Calculated properties

## R-3c LaAlO3(10-14) on P-4m2 CdZnTe2(100) [zincblende (110)]
r2SCAN+rVV10 with HSE06 band edges results
ΔEv (LaAlO3 relative to CdZnTe2): -2.91 eV
ΔEc (LaAlO3 relative to CdZnTe2): 0.81 eV

## hexagonal Si3N4(10-10) with a monoclinic Zn3Mo2O9(001) overlayer
r2SCAN+rVV10 with HSE06 band edges results
ΔEv (Zn3Mo2O9 relative to Si3N4): -1.04 eV
ΔEc (Zn3Mo2O9 relative to Si3N4): -2.42 eV